Calculated properties

Calculations on a surface Zr atom (bonded to 6 O, and to I of the adsorbate; 1.4 Å below the adsorbate-free surface's top heavy atom; one of 4 alike) beside reacted TiI4 (split into I3Ti (on O and Zr) and I (on Zr)) on bare monoclinic ZrO2(-111) (coverage 0.75 per nm²) with r2SCAN on r2SCAN+rVV10 geometries (remark: other products may be lower) yield a ground-state q$_{Bader}$(Zr) of 2.60 e, a final-state partial charge on Zr from Bader analysis, including the charge of the core hole of 2.60 e and an initial-state Zr 3d5/2 CLS range over like atoms (max − min) of 0.41 eV.